Simulation summary

According to DFT (LDA), V_Pb[0] in PbF4 (space group I4/mmm) (supercell size: 25 atoms) has a total spin magnetic moment of the cell of 4 μ_B and a largest single-site spin moment (m_max) of 0.923 μ_B. According to DFT-r2SCAN, W_Ta (site 1 of 2) in YLuTa2O8 (space group C2) (1-in-4 replacement) has a total spin magnetic moment of the cell of 1 μ_B and a largest single-site spin moment (m_max) of 0.744 μ_B. At the rev-vdW-DF2 level, V_Se[0] (site 1 of 4) in MoSeTe (space group P3m1) (supercell size: 36 atoms) (remark: doubtful) shows a total spin magnetic moment of the cell of 0.130 μ_B and a largest single-site spin moment (m_max) of 0.036 μ_B. According to PBE+D3, Pb_Ga in GaAlO3 (space group R-3) (1-in-8 replacement) has a total spin magnetic moment of the cell of 0.926 μ_B and a largest single-site spin moment (m_max) of 0.245 μ_B. According to DFT-PBE, Ge_P in VPO5 (space group C2/m) (1-in-4 replacement) (remark: doubtful: the moment doesn't fit the electron count, so bands are partly filled on this k-mesh) has a total spin magnetic moment of the cell of 0.603 μ_B and a largest single-site spin moment (m_max) of 0.071 μ_B. At the DFT-r2SCAN level, V_Al[0] in Ga2Al2SnO8 (space group C2/m) (supercell size: 39 atoms) shows a total spin magnetic moment of the cell of 3 μ_B and a largest single-site spin moment (m_max) of 0.633 μ_B. At the DFT-PBE level, F_O (site 2 of 4) in CdZnW2O8 (space group P2) (doped with 6.25% fluorine) (remark: doubtful: the moment doesn't fit the electron count, so bands are partly filled on this k-mesh) shows a total spin magnetic moment of the cell of 0.750 μ_B and a largest single-site spin moment (m_max) of 0.384 μ_B. According to PBEsol+U, neutral vanadium on the In site in wolframite-type InVO4 (supercell size: 24 atoms) has a total spin magnetic moment of the cell of 2 μ_B and a largest single-site spin moment (m_max) of 1.061 μ_B. According to DFT (LDA), Hg_B in BAl3N4 (space group P-43m) (1-in-4 replacement) (remark: doubtful) has a total spin magnetic moment of the cell of 0.479 μ_B and a largest single-site spin moment (m_max) of 0.025 μ_B. According to WC, Hf substituting for Sc in ScAlO3 perovskite (space group Pnma) (1 in 8) (remark: doubtful) has a total spin magnetic moment of the cell of 0.001 μ_B and a largest single-site spin moment (m_max) of 0.000 μ_B. At the DFT-PBE level, Sb_Pb in cubic PbF2 (1-in-8 replacement) shows a total spin magnetic moment of the cell of 1 μ_B and a largest single-site spin moment (m_max) of 0.971 μ_B. At the DFT-PBE level, a neutral Si vacancy (site 2 of 6) in SnGeSi10 (space group Cm) (36-atom cell) (remark: doubtful) shows a total spin magnetic moment of the cell of 0.248 μ_B and a largest single-site spin moment (m_max) of 0.041 μ_B. At the MS2 level, Ti_Cr in spinel CdCr2Se4 (doped with 25% titanium) shows a total spin magnetic moment of the cell of 10 μ_B and a largest single-site spin moment (m_max) of 2.822 μ_B. According to DFT-r2SCAN, H_i[0] in CsHgF3 (space group P4/mmm) (+2% biaxial strain in the (001) plane, 30-atom supercell) has a total spin magnetic moment of the cell of 1 μ_B and a largest single-site spin moment (m_max) of 0.711 μ_B. At the PBE+D3(BJ) level, a neutral Ba vacancy (site 2 of 2) in Ba3P4 (space group Cc) (28-atom cell) (remark: doubtful: the moment doesn't fit the electron count, so bands are partly filled on this k-mesh) shows a total spin magnetic moment of the cell of 0.993 μ_B and a largest single-site spin moment (m_max) of 0.140 μ_B. According to mBJ, Sc_Mg in Mg2OsH6 (space group Fm-3m) (1-in-16 replacement) has a total spin magnetic moment of the cell of 1 μ_B and a largest single-site spin moment (m_max) of 0.333 μ_B. According to DFT-PBE, Si_Cr[0] in LiCrSi2O6 (space group C2/c) (supercell size: 40 atoms) has a total spin magnetic moment of the cell of 10 μ_B and a largest single-site spin moment (m_max) of 2.800 μ_B. At the PBE+D3(BJ) level, Sn substituting for In in InAlS3 (space group R32) (1 in 6) (remark: doubtful) shows a total spin magnetic moment of the cell of 0.249 μ_B and a largest single-site spin moment (m_max) of 0.055 μ_B. According to DFT-PBEsol, Pb_Ga in a sheet of AlGaTe2 (doped with 20% lead) has a total spin magnetic moment of the cell of 1 μ_B and a largest single-site spin moment (m_max) of 0.083 μ_B. At the revTPSS level, V_Rb[0] (8-fold site) in Rb3NbO8 (space group I-42m) (supercell size: 24 atoms) shows a total spin magnetic moment of the cell of 1.001 μ_B and a largest single-site spin moment (m_max) of 0.099 μ_B. At the rVV10 level, Fe_Co in H2CoO2 (space group C2/m) (1-in-10 replacement) shows a total spin magnetic moment of the cell of 1 μ_B and a largest single-site spin moment (m_max) of 3.472 μ_B. At the PW91 level, V_As[0] (3-fold site) in a sheet of As2Se3 (supercell size: 30 atoms) (remark: doubtful) shows a total spin magnetic moment of the cell of 0.000 μ_B and a largest single-site spin moment (m_max) of 0.000 μ_B. At the DFT-PBEsol level, Mn_Ti (site 2 of 3) in Ti3VSi4 (space group Pmmm) (doped with 16.7% manganese) (remark: doubtful) shows a total spin magnetic moment of the cell of 1.448 μ_B. According to revPBE+D3(BJ), V_K[0] in tetragonal scheelite KO4I (supercell size: 24 atoms) has a total spin magnetic moment of the cell of 1 μ_B and a largest single-site spin moment (m_max) of 0.118 μ_B.